First-principles data

Q: What does r2SCAN+rVV10 give for tetragonal (P42/nmc) ZrO2 with Si on 6.25% of the cation sites (clamped to the polar phase's (001) plane at +2% biaxial strain, in its own lowest orientation, one quasi-random Zr30Si2O64 cell) (remark: this method missed its lab check; the tetragonal cell is distorted, and is tetragonal only on average)?
A: The excess energy over the monoclinic thin film is 18.4 meV per formula unit.

Q: What does rev-vdW-DF2 give for the reaction AlH3Cl* → AlH2Cl* + H* on Cu(111) (remark: this method puts whole depositions too far uphill)?
A: The reaction energy with each species adsorbed separately is -0.07 eV.

Task: estimate the r2SCAN+rVV10 result for an unsupported 6-cation-layer ZrO2 (010) slab cleaved from the monoclinic P21/c phase (NH groups replacing surface oxygen one for one, 2 per 27 Å² on each face) (remark: not checked against measurements).
Answer: specific surface energy (mean of both faces, relative to the crystal and free NH3 and H2O at 0 K) 2.9 J m-2, relative energy (references: monoclinic P21/c bulk, free NH3 and free H2O, 0 K) 806.3 meV per cation and energy of reaction of the bare film with NH3 to release H2O, per O replaced by NH (exothermic if negative) 1.079 eV

Q: What does optB88-vdW//r2SCAN+rVV10 give for the reaction Ru(tmm)(CO)3 → Ru(tmm)(CO)2* + CO* (Ru(tmm)(CO)3 = tricarbonyl(trimethylenemethane)ruthenium) at a full inhibitor layer of benzenethiol (bound by PhSH → C6H5* + S* + ½ H2; 1.9 per nm²) on bare Ru(0001) surface (slab cell with a surface area of 1.57 nm²) (remark: not checked against measurements; the inhibitors move aside, over an unknown barrier; the top may be a constrained point on the way into the layer)?
A: The TS energy relative to separated reactants is 0.28 eV and the ΔE_TS, inhibited minus uninhibited surface, each at its best site is 3.43 eV.

Q: What does DFT-r2SCAN give for a single interstitial Al atom in a-AlN (E_F = (E_VBM + E_CBM)/2) (remark: not checked against measurements; a learned potential made the glass; an electronic state is unsure)?
A: The thermodynamically stable charge state is 1 e.

Task: estimate the PBEsol + Kubo-Greenwood result for randomly placed N atoms on C sites in TiC (titanium carbide) (No. 225) (c = 5.8/100 per lattice site, or 12% relative to C sites only, static ions, directional average) (remark: not checked against measurements; over 15% unsure, as the sampled cells differ; the extrapolation to zero broadening is over 20% unsure; unreliable and perhaps mostly an artifact, as the method gives even the perfect crystal a sizable resistivity).
Answer: residual resistivity ρ_0 16.1 μΩ cm and concentration-normalised residual resistivity of the defects 2.8 μΩ cm per % of sites

Task: estimate the B3LYP-D4/C-PCM result for the second intermediate species formed when an aqueous HF2⁻ ion breaks the silicon–germanium bond of the SiGe model compound Si(SiH3)2(OH)-GeH3 (3 further explicit waters, etchant at 1 mol/L, associative path; at this point: with the bond broken and a new group on the center).
Answer: d(Si–Ge) for the bond to the leaving group 3.298 Å, new Si–F bond length 1.672 Å and bond angle between the newly attached and departing groups 174 deg

Task: estimate the DFT-PBEsol result for a 3-atom Mg cluster on bare TiN(111), ending in Ti (lowest form found, unreacted with the surface) (remark: the same calculation in r2SCAN+rVV10 missed its lab check; the program warned about an electronic state; the slab's magnetism may be an artefact).
Answer: binding energy per atom relative to isolated adatoms (positive = bound) 0.06 eV and energy to remove one atom from the cluster as an isolated adatom 0.15 eV

Q: What does PBE0-D3(BJ) give for the gas-phase reaction Zn(NMe2)(OiPr) → Zn(NMe2) + OiPr (remark: not checked against measurements)?
A: The bond-breaking enthalpy at 298 K is 344.0 kJ/mol and the molar reaction entropy Δ_rS_m at 298 K and 1 bar is 170 J/(mol K).

Q: What does rev-vdW-DF2 give for CH3CH(a) → CH3(a) + CH(a), Al3Sc(111), Al/Sc termination?
A: The d(C–C) at the saddle point for the bond being cleaved is 2.54 Å, the TS imaginary mode frequency with a frozen slab (absolute value) is 303 cm⁻¹, the net Bader charge of the adsorbate at the transition state is -2.04 e and the zero-point energy contribution to the forward activation barrier is -0.15 eV.

Q: What does DFT-r2SCAN give for Y/Ta co-substituted Pca2₁ ZrO2 (Y on 6.25% of cation sites, Ta on 6.25% of cation sites) ((001) film, equibiaxial strain -2%, one SQS realization, cell contents Zr28Y2Ta2O64) (remark: not checked against measurements)?
A: The lattice parameter a is 5.184 Å, the cell parameter b is 4.978 Å and the lattice constant c is 5.173 Å.

Q: What does RPBE ΔSCF on r2SCAN+rVV10 geometries give for a Cl atom (bonded to Ti and Si of the surface) of reacted Si2Cl6 (split into Cl2Si2 (on Si and Ti), 3 × Cl (on Ti) and Cl (on Si and Ti)) on bare (001) surface of C54-TiSi2 (adsorbate coverage of 0.64 per nm²) (remark: its lab check passed, but had no case like this; the thin slab distorts; the surface is metastable, as it has a lower form; other products may be lower)?
A: The Cl 2p3/2 binding energy (referenced to the Fermi level, calibrated to one measured line) is 198.35 eV.